DFT-PBEsol gives NaTlIn₂Cl₄ (space group P2/m) a Hill shear modulus of 7.41 GPa, a Hill-averaged Young's modulus of 20.10 GPa, a Poisson's ratio νH in the Hill approximation of 0.356, a longitudinal wave velocity of the polycrystalline aggregate of 2.783 km s⁻¹ and a polycrystalline transverse sound velocity of 1.316 km s⁻¹.

PET-OMat-S (machine-learned potential) predicts that Cu₅In₂ (space group Cccm) has a Hill shear modulus of 27.81 GPa, a Hill-averaged Young's modulus of 75.97 GPa, a Poisson's ratio νH in the Hill approximation of 0.366, a longitudinal wave velocity of the polycrystalline aggregate of 3.883 km s⁻¹, a polycrystalline transverse sound velocity of 1.788 km s⁻¹ and a Debye temperature from elastic constants of 243.6 K.

PET-OMat-S (machine-learned potential) predicts that Sn4S2SeTe (space group R3m) has a Hill shear modulus of 8.93 GPa, a Hill-averaged Young's modulus of 24.53 GPa, an elastic tensor component C11 of 68.63 GPa, an elastic tensor component C12 of 23.31 GPa, an elastic tensor component C13 of 26.45 GPa and an elastic tensor component C33 of 29.65 GPa.

PET-OMat-S (machine-learned potential) predicts that ZrNi₂Zn₃ (space group P6/mmm) has a Hill shear modulus of 64.87 GPa, a Hill-averaged Young's modulus of 167.4 GPa, an elastic tensor component C11 of 215.2 GPa, an elastic tensor component C12 of 93.22 GPa, an elastic tensor component C13 of 83.68 GPa and an elastic tensor component C33 of 243.8 GPa.

PET-OMAD-S (machine-learned potential) predicts that SrY₂S₄ (space group P2/m) has a Hill shear modulus of 30.79 GPa, a Hill-averaged Young's modulus of 76.55 GPa, a Poisson's ratio νH in the Hill approximation of 0.243, a longitudinal wave velocity of the polycrystalline aggregate of 5.041 km s⁻¹, a polycrystalline transverse sound velocity of 2.937 km s⁻¹ and a Debye temperature from elastic constants of 326.7 K.

PET-OMat-S (machine-learned potential) gives CoNi4Fe3 (space group Cmm2) a Hill shear modulus of 72.13 GPa, a Hill-averaged Young's modulus of 190.0 GPa, a Poisson's ratio νH in the Hill approximation of 0.317, a longitudinal wave velocity of the polycrystalline aggregate of 5.601 km s⁻¹, a polycrystalline transverse sound velocity of 2.898 km s⁻¹ and a Debye temperature from elastic constants of 432.4 K.

MACE-MPA-0 (machine-learned potential) gives SrPtGa₆ (space group P4/mmm) a Hill shear modulus of 28.57 GPa, a Hill-averaged Young's modulus of 74.41 GPa, an elastic tensor component C11 of 99.90 GPa, an elastic tensor component C12 of 34.96 GPa, an elastic tensor component C13 of 48.02 GPa and an elastic tensor component C33 of 104.9 GPa.

MACE-MPA-0 (machine-learned potential) predicts that Cd₃SnSeTe₃ (space group R3m) has a Hill shear modulus of 16.94 GPa, a Hill-averaged Young's modulus of 45.00 GPa, an elastic tensor component C11 of 67.52 GPa, an elastic tensor component C12 of 33.55 GPa, an elastic tensor component C13 of 32.34 GPa and an elastic tensor component C33 of 61.82 GPa.

PET-MAD-S 1.6 (machine-learned potential) predicts that Sr₃Hg₂Sn₂ (space group Immm) has a Hill shear modulus of 20.82 GPa, a Hill-averaged Young's modulus of 52.08 GPa, a Poisson's ratio νH in the Hill approximation of 0.251, a longitudinal wave velocity of the polycrystalline aggregate of 3.091 km s⁻¹, a polycrystalline transverse sound velocity of 1.783 km s⁻¹ and a Debye temperature from elastic constants of 184.4 K.

PET-MAD-S 1.6 (machine-learned potential) predicts that Rb2Pb2PAs (space group P3m1) has a Hill shear modulus of 13.92 GPa, a Hill-averaged Young's modulus of 34.91 GPa, an elastic tensor component C11 of 41.87 GPa, an elastic tensor component C12 of 16.24 GPa, an elastic tensor component C13 of 15.05 GPa and an elastic tensor component C33 of 37.10 GPa.

CHGNet 0.3.0 (machine-learned potential) gives BaFeCoO₆ (space group P312) (pressurized to 1.5 GPa) a Hill shear modulus of 19.95 GPa, a Hill-averaged Young's modulus of 55.43 GPa, an elastic tensor component C11 of 122.4 GPa, an elastic tensor component C12 of 69.72 GPa, an elastic tensor component C13 of 68.82 GPa and an elastic tensor component C33 of 98.25 GPa.

PET-MAD-S 1.6 (machine-learned potential) predicts that Al2SbAsS6Se2 (space group P1) has a Hill shear modulus of 13.34 GPa, a Hill-averaged Young's modulus of 33.00 GPa, a Poisson's ratio νH in the Hill approximation of 0.236, a longitudinal wave velocity of the polycrystalline aggregate of 3.500 km s⁻¹, a polycrystalline transverse sound velocity of 2.056 km s⁻¹ and a Debye temperature from elastic constants of 228.0 K.

MACE-MPA-0 (machine-learned potential) predicts that Cu2GeTe3 (space group Cm) has a Hill shear modulus of 13.63 GPa, a Hill-averaged Young's modulus of 36.87 GPa, a Poisson's ratio νH in the Hill approximation of 0.352, a longitudinal wave velocity of the polycrystalline aggregate of 3.220 km s⁻¹, a polycrystalline transverse sound velocity of 1.538 km s⁻¹ and a Debye temperature from elastic constants of 169.6 K.

DFT-PBEsol gives Cs2K3AuO2Te (space group P-4m2) a Hill shear modulus of 8.67 GPa, a Hill-averaged Young's modulus of 22.98 GPa, an elastic tensor component C11 of 38.58 GPa, an elastic tensor component C12 of 8.72 GPa and an elastic tensor component C13 of 13.15 GPa.

PET-MAD-S 1.6 (machine-learned potential) predicts that InGaPSb (space group P2221) has a Hill shear modulus of 29.13 GPa, a Hill-averaged Young's modulus of 74.35 GPa, a Poisson's ratio νH in the Hill approximation of 0.276, an empirically estimated Vickers hardness of 4.399 GPa, a longitudinal wave velocity of the polycrystalline aggregate of 4.273 km s⁻¹ and a polycrystalline transverse sound velocity of 2.376 km s⁻¹.

DFT-r2SCAN predicts that LaCoH₆ (space group R3̄m) has a Hill shear modulus of 48.91 GPa, a Hill-averaged Young's modulus of 120.6 GPa, an elastic tensor component C11 of 160.5 GPa, an elastic tensor component C12 of 42.16 GPa, an elastic tensor component C13 of 38.91 GPa and an elastic tensor component C33 of 122.7 GPa.

PET-OMAD-S (machine-learned potential) predicts that Au₂SiS₂Se (space group Imm2) has a Hill shear modulus of 16.51 GPa, a Hill-averaged Young's modulus of 46.01 GPa, a Poisson's ratio νH in the Hill approximation of 0.393, a longitudinal wave velocity of the polycrystalline aggregate of 3.590 km s⁻¹, a polycrystalline transverse sound velocity of 1.506 km s⁻¹ and a Debye temperature from elastic constants of 182.4 K.

PET-MAD-S 1.6 (machine-learned potential) predicts that Sn₄Cd₄SeSTe₆ (space group P1̄) has a Hill shear modulus of 22.20 GPa, a Hill-averaged Young's modulus of 57.32 GPa, a Poisson's ratio νH in the Hill approximation of 0.291, a longitudinal wave velocity of the polycrystalline aggregate of 3.395 km s⁻¹, a polycrystalline transverse sound velocity of 1.843 km s⁻¹ and a Debye temperature from elastic constants of 200.2 K.

PET-OMat-S (machine-learned potential) gives CaCo2Ga2 (space group I4/mmm) (on the lattice of CaCo2Si2) a Hill shear modulus of 34.34 GPa, a Hill-averaged Young's modulus of 95.14 GPa, an elastic tensor component C11 of 158.1 GPa, an elastic tensor component C12 of 115.3 GPa, an elastic tensor component C13 of 131.7 GPa and an elastic tensor component C33 of 186.2 GPa.

PET-OMat-S (machine-learned potential) gives Ta₆PdGa (space group Pm3̄) a Hill shear modulus of 71.25 GPa, a Hill-averaged Young's modulus of 188.6 GPa, an elastic tensor component C11 of 359.9 GPa, an elastic tensor component C12 of 86.43 GPa, an elastic tensor component C44 of 44.60 GPa and a Poisson's ratio νH in the Hill approximation of 0.323.

MACE-MPA-0 (machine-learned potential) gives MoIr3Ni2 (space group C2/m) a Hill shear modulus of 126.9 GPa, a Hill-averaged Young's modulus of 332.9 GPa, a Poisson's ratio νH in the Hill approximation of 0.311, a longitudinal wave velocity of the polycrystalline aggregate of 5.368 km s⁻¹, a polycrystalline transverse sound velocity of 2.810 km s⁻¹ and a Debye temperature from elastic constants of 392.1 K.

PET-OMat-S (machine-learned potential) gives Fe₂Mn₃Pt₂Ni (space group Amm2) (remark: doubtful: it relaxed to a cell whose proportions differ from the given one's by over 8%) a Hill shear modulus of 70.19 GPa, a Hill-averaged Young's modulus of 174.2 GPa, a Poisson's ratio νH in the Hill approximation of 0.241, a longitudinal wave velocity of the polycrystalline aggregate of 4.228 km s⁻¹, a polycrystalline transverse sound velocity of 2.469 km s⁻¹ and a Debye temperature from elastic constants of 346.0 K.

PET-OMat-S (machine-learned potential) predicts that Li2NiIn (space group F-43m) (on the lattice of Li2PtIn) has a Hill shear modulus of 20.86 GPa, a Hill-averaged Young's modulus of 52.66 GPa, an elastic tensor component C11 of 50.79 GPa, an elastic tensor component C12 of 29.96 GPa, an elastic tensor component C44 of 33.11 GPa and a Poisson's ratio νH in the Hill approximation of 0.262.

PET-OMAD-S (machine-learned potential) predicts that Al₅P₂AsSb₂ (space group Cc) has a Hill shear modulus of 34.44 GPa, a Hill-averaged Young's modulus of 87.73 GPa, a highest Γ-point phonon frequency of the simulation cell of 408.9 cm^-1, a relative energy E_rel (reference: Imm2 ordering) of -2.649 meV per atom, a Poisson's ratio νH in the Hill approximation of 0.274 and an empirically estimated Vickers hardness of 5.200 GPa.

PET-OMAD-S (machine-learned potential) gives ScSnN₂ (space group P4/mmm) a Hill shear modulus of 92.33 GPa, a Hill-averaged Young's modulus of 234.0 GPa, an elastic tensor component C11 of 329.6 GPa, an elastic tensor component C12 of 76.83 GPa, an elastic tensor component C13 of 106.6 GPa and an elastic tensor component C33 of 270.0 GPa.

PET-OMAD-S (machine-learned potential) gives ZrTi₅AlSb₂ (space group Amm2) a Hill shear modulus of 45.01 GPa, a Hill-averaged Young's modulus of 118.9 GPa, a Poisson's ratio νH in the Hill approximation of 0.321, a longitudinal wave velocity of the polycrystalline aggregate of 5.340 km s⁻¹, a polycrystalline transverse sound velocity of 2.742 km s⁻¹ and a Debye temperature from elastic constants of 345.5 K.

MACE-MPA-0 (machine-learned potential) gives Ti₂ReIr₂CoAl₂ (space group P4̄m2) a Hill shear modulus of 107.9 GPa, a Hill-averaged Young's modulus of 282.1 GPa, an elastic tensor component C11 of 397.8 GPa, an elastic tensor component C12 of 151.9 GPa, an elastic tensor component C13 of 184.2 GPa and an elastic tensor component C33 of 355.5 GPa.

PET-OMat-S (machine-learned potential) gives PtCo3Ni (space group R3m) a Hill shear modulus of 99.20 GPa, a Hill-averaged Young's modulus of 256.4 GPa, an elastic tensor component C11 of 382.7 GPa, an elastic tensor component C12 of 145.7 GPa, an elastic tensor component C13 of 108.8 GPa and an elastic tensor component C33 of 363.7 GPa.

PET-OMAD-S (machine-learned potential) gives KZrS₂ (space group R3̄m) a Hill shear modulus of 35.50 GPa, a Hill-averaged Young's modulus of 89.17 GPa, an elastic tensor component C11 of 113.8 GPa, an elastic tensor component C12 of 31.52 GPa, an elastic tensor component C13 of 39.51 GPa and an elastic tensor component C33 of 99.78 GPa.

PET-OMAD-S (machine-learned potential) gives RbRhS2 (space group R3m) (on the lattice of CsRhS2) a Hill shear modulus of 28.50 GPa, a Hill-averaged Young's modulus of 72.57 GPa, an elastic tensor component C11 of 112.9 GPa, an elastic tensor component C12 of 40.33 GPa, an elastic tensor component C13 of 25.71 GPa and an elastic tensor component C33 of 80.75 GPa.

MACE-MPA-0 (machine-learned potential) predicts that NiAg6 (space group I4/mmm) has a Hill shear modulus of 29.51 GPa, a Hill-averaged Young's modulus of 79.70 GPa, a Poisson's ratio νH in the Hill approximation of 0.350, a longitudinal wave velocity of the polycrystalline aggregate of 3.606 km s⁻¹, a polycrystalline transverse sound velocity of 1.730 km s⁻¹ and a Debye temperature from elastic constants of 225.3 K.

MACE-MPA-0 (machine-learned potential) gives Zr₂PdLi₃Al₂ (space group P3m1) a Hill shear modulus of 24.38 GPa, a Hill-averaged Young's modulus of 62.17 GPa, an elastic tensor component C11 of 112.8 GPa, an elastic tensor component C12 of 50.32 GPa, an elastic tensor component C13 of 18.58 GPa and an elastic tensor component C33 of 54.84 GPa.